First-principles data

intermediate of the gas-phase ligand exchange Cu(dmap)2 + SiH2Cl2 → CuH(dmap) + SiHCl2OCH(CH2N(CH3)2)(CH3), doublet, with both the old and the new bonds; dmap: 1-dimethylamino-2-propoxide
functional: PW6B95-D3(BJ)//ωB97X-D3(BJ)
remark: not checked against measurements
enthalpy at 298 K relative to the separated reactants: -62.9 kJ/mol

4-layer WS₂ with AbA BcB CbC BaB stacking, sites lettered from the bottom, anions in capitals
functional: rev-vdW-DF2
remark: not checked against measurements; this method probably binds layers somewhat too strongly
interlayer binding energy (per interface): 22.61 meV/Å²

fluorinated monoclinic HfO2(001), with 7.6 bridging F per nm², surface Hf atom (bonded to 4 O and 2 F, and to N of the adsorbate; 1.1 Å below the adsorbate-free surface's top heavy atom) beside intact adsorbed NF3, coverage 0.95 per nm²
functional: r2SCAN on r2SCAN+rVV10 geometries
remark: one of several forms of this termination; the surface is metastable, as it has a lower form; at best metastable, as a reacted form is lower
Bader charge of Hf (ground state): 2.64 e
Bader charge of Hf (with the core hole, counting its charge): 2.81 e

initially clean Rh(111) after adsorption of 5.4 I atoms per nm², 0.75 nm² cell
functional: r2SCAN+rVV10
remark: r2SCAN+rVV10's magnetism here may be an artefact
mean Bader charge (added I bonded to 3 Rh, in an fcc hollow): -0.12 e
mean I-Rh bond length (added I bonded to 3 Rh, in an fcc hollow): 2.687 Å

O vacancy with 2 H atoms added near the interface between Al₂O₃ and In₀.₅Ga₀.₅As(110), 0.3 Å into the amorphous Al2O3 from interface 1, the upper (110) face of In0.5Ga0.5As against Al2O3
functional: r2SCAN
remark: one site in one model; one charge is only metastable; the glass itself may hold the carrier; includes a wider rearrangement of the stack; the same calculation in HSE06 missed its lab check
transition level above valence band of In0.5Ga0.5As (+2/0): 0.74 eV

non-crystalline La₂Si₂O₇, reaction La-O + CH3OH → La-OCH3 + H-O of one molecule with one La-O bond, at one 2.64 Å bond picked as typical, with the attacked La bonded to 8 O, and the leaving O to 1 Si and 3 La at angles of 94°, 98° and 113° to the bond, at the transition state
functional: r2SCAN+rVV10
remark: a learned potential made the glass; other bonds change too
Bader charge of the attacked La: 2.23 e
Bader charge of the leaving O: -1.46 e
Bader charge of the molecule's O: -1.26 e
Bader charge of the transferred H: 0.63 e

a bilayer of GaSe-type GaInS2 (S-Ga-In-S from the bottom) on HfSe2 sliding from AbC AccA to AbC BaaB stacking, sites lettered from the bottom, anions in capitals, strained to a common lattice
functional: rev-vdW-DF2
remark: not checked against measurements; sensitive to the choice of valence shells
interlayer binding energy (in AbC AccA stacking): 17.25 meV/Å²
sliding barrier (out of AbC AccA stacking): 19.86 meV per unit cell
sliding barrier per area (out of AbC AccA stacking): 1.645 meV/Å²
sliding barrier (out of AbC BaaB stacking): 9.44 meV per unit cell
peak interlayer shear stress (out of AbC AccA stacking): 342 MPa

one S atom on free-standing monolayer h-BN with a six-atom hole (one ring)
functional: RPBE-D3(0) on r2SCAN+rVV10 geometries
remark: barely checked against measurements
binding energy (at its deepest site, against the free atom, positive if bound): 5.77 eV
energy relative to an adatom on the pristine sheet (at its deepest site): -5.05 eV

α-Al2O3 in R-3c, Ga on Al's site next to N on O's site, charge 0, spin 1/2, about C1 symmetry, nucleus: Al with 5 O at 1.84 to 2.02 Å and 1 N at 2.03 Å, 2.03 Å from the atom with the most spin
functional: HSE06
remark: the isotropic part lacks core polarization
isotropic ²⁷Al hyperfine coupling a: 2.81 MHz
axial ²⁷Al hyperfine coupling b (A∥ = a + 2b): 3.60 MHz

adsorbate-free (100) surface of Si₀.₅Ge₀.₅ with p(2×2)-ordered tilted dimers, surface Si atom (bonded to Si and 2 Ge, and to Cl of the adsorbate; 0.4 Å below the adsorbate-free surface's top heavy atom; one of 2 alike) beside reacted Cl2 (split into 2 × Cl (on Si)), coverage 0.82 per nm²
functional: HSE06 ΔSCF on r2SCAN+rVV10 geometries
remark: one random arrangement of the alloy; other products may be lower
core-level Si 2p3/2 binding energy (from the vacuum level of the adsorbate-free surface, calibrated to one measured line): 104.78 eV
core-level Si 2p3/2 binding-energy shift (relative to the substrate's own line): 0.55 eV

silicon (100) surface (2×1) whose dimers each carry one hydrogen atom and one OH group, with all the groups on the same side of the row, Hf atom (bonded to 4 N, and to O of the surface) of intact adsorbed Hf(NEtMe)4, coverage 0.42 per nm²
functional: PBEsol ΔSCF on r2SCAN+rVV10 geometries
remark: not checked against measurements; the surface is metastable, as it has a lower form; at best metastable, as a reacted form is lower; less sure for a transition metal in a compound
core-level Hf 4f7/2 binding-energy shift (relative to Hf bonded to 4 N in gaseous Hf(NEtMe)4): -0.22 eV

amorphous indium gallium zinc oxide with an atomic ratio of In:Ga:Zn = 2:1:2, O atom (bonded to 1 In, 1 Ga and 2 Zn; 3.13 Å from the defect) at an O vacancy (charge 0; the missing O was bonded to 1 Ga and 3 Zn; nearest metals Zn at 1.2 Å, Ga at 1.9 Å, Zn at 2.3 Å, Zn at 2.6 Å and Zn at 3.6 Å)
functional: HSE06 on r2SCAN geometries
remark: such values missed their lab check; a learned potential made the glass
quadrupole coupling C_Q of ¹⁷O: -2.67 MHz